Computed values

With r2SCAN-D4/SMD//B3LYP-D4, we obtain for the wet-etch reaction in which aqueous F⁻ breaks the Si-Si bond of silicon modeled as a SiF3-SiH2OH cluster (3 extra explicit H2O, [etchant] = 1 M, associative pathway) (remark: this method missed its lab check) a ΔG of the product complex vs. separated reactants (25 °C) of -156.0 kJ mol⁻¹.

With LC-ωPBE-D3(BJ)/SMD//B3LYP-D4, we obtain for the reaction of H3PO4 with WO2(OH)–OWO2OH (model compound for WO3) that cleaves the W–O linkage in aqueous solution (microsolvated with 1 extra explicit H₂O, c(etchant) = 1 mol L⁻¹, new group adds to the metal first) (remark: this method missed its lab check; includes the metal's uptake of water; the metal may hold too few waters; forms with a further bridge, which can be much lower, were left out) a ΔG of the product complex vs. separated reactants (25 °C) of -6.0 kJ mol⁻¹.

With r2SCAN-D4/SMD//B3LYP-D4, we obtain for In–O bond cleavage in the indium silicate cluster model In(OH)2(H2O)–OSi(OH)3 by HF with H3O⁺ in aqueous solution (route starting with metal binding of the new group, in 1 M pre-associated etchant with 3 extra explicit solvent waters) (remark: this method missed its lab check; includes the metal's uptake of water; the metal may hold too few waters; forms with a further bridge, which can be much lower, were left out) a ΔG of the product complex vs. separated reactants (25 °C) of -96.8 kJ mol⁻¹.

With ωB97M-V/SMD//B3LYP-D4, we obtain for the aqueous cleavage of the Zn-O bond of Zn(OH)(H2O)2-OSn(OH)3 (a cluster model of an oxide of In, Ga, Zn or Sn, such as IGZO or ITO) by oxalic acid (3 further explicit waters, etchant at 1 mol/L, a path on which the metal first binds the new group) (remark: this method missed its lab check; includes the metal's uptake of water; the metal may hold too few waters; forms with a further bridge, which can be much lower, were left out) a ΔG of the product complex vs. separated reactants (25 °C) of -155.3 kJ mol⁻¹.

With ωB97M-V/SMD//B3LYP-D4, we obtain for HF2⁻-mediated Mo–O bond scission in the MoO3 model cluster MoO2(OH)-OMoO2OH in water (6 additional explicit water molecules, 1 M etchant, pathway in which the metal first binds the incoming group) (remark: this method missed its lab check; includes the metal's uptake of water; the metal may hold too few waters; forms with a further bridge, which can be much lower, were left out) a ΔG of the product complex vs. separated reactants (25 °C) of -42.1 kJ mol⁻¹.

Calculations on the aqueous cleavage of the Ga-O bond of [Ga(OH)3-OSi(OH)3]⁻ (a cluster model of a silicate of Ga) by HF2⁻ (3 further explicit waters, etchant at 1 mol/L, a path on which the metal first binds the new group) with PBE0-D3(BJ)/SMD//B3LYP-D4 (remark: this method missed its lab check; continuum solvation is poor at so high a charge; includes the metal's uptake of water; the metal may hold too few waters; forms with a further bridge, which can be much lower, were left out) yield a ΔG of the product complex vs. separated reactants (25 °C) of 4.0 kJ mol⁻¹.

With ωB97M-V/SMD//B3LYP-D4, we obtain for the Si–Si cleavage step in silicon wet etching by aqueous HF2⁻ with NH4⁺ (cluster model SiH2F-SiH3) (3 additional explicit water molecules, 1 M preassociated etchant, associative pathway) (remark: this method missed its lab check) a ΔG of the product complex vs. separated reactants (25 °C) of -124.8 kJ mol⁻¹.

With r2SCAN-D4/SMD//B3LYP-D4, we obtain for cleavage of the Si–O bond in Si(OH)2F-OH by HF in combination with H3PO4, in aqueous solution (3 additional explicit water molecules, 1 M preassociated etchant, associative pathway) (remark: this method missed its lab check) a ΔG of the product complex vs. separated reactants (25 °C) of -9.2 kJ mol⁻¹.

With ωB97M-V/SMD//B3LYP-D4, we obtain for aqueous Si–N cleavage in a silicon nitride cluster model (ring Si(NH2)2NH(SiH2NH)3, site Si(NH2)2-NH, etchant H3PO4) (3 extra explicit H2O, [etchant] = 1 M, associative pathway) (remark: this method missed its lab check) a ΔG of the product complex vs. separated reactants (25 °C) of -92.6 kJ mol⁻¹.

With PBE0-D3(BJ)/SMD//B3LYP-D4, we obtain for the aqueous oxidation of the Ge-Si bond of Ge(OH)3-SiH3 (a cluster model of SiGe) by H2O2 with HF (3 further explicit waters, etchant at 1 mol/L, its parts already together, multistep oxidation) (remark: this method missed its lab check) a ΔG of the product complex vs. separated reactants (25 °C) of -418.1 kJ mol⁻¹.

Calculations on Si–Si bond cleavage by water in the Si cluster model SiF3-SiH2OH in the aqueous phase (associative pathway in pure water, 3 extra explicit H2O) with PBE0-D3(BJ)/SMD//B3LYP-D4 (remark: this method missed its lab check) yield a ΔG of the product complex vs. separated reactants (25 °C) of -99.6 kJ mol⁻¹.

Calculations on Si-O bond breaking by acid hydrolysis (H3O⁺, aqueous) in the SiF3-OSiH3 cluster model of SiO2 (4 extra explicit H2O, [etchant] = 1 M, associative pathway) with ωB97M-V/SMD//B3LYP-D4 (remark: this method missed its lab check; probably too high, as the hydronium must stay beside the bond) yield a ΔG of the product complex vs. separated reactants (25 °C) of 44.4 kJ mol⁻¹.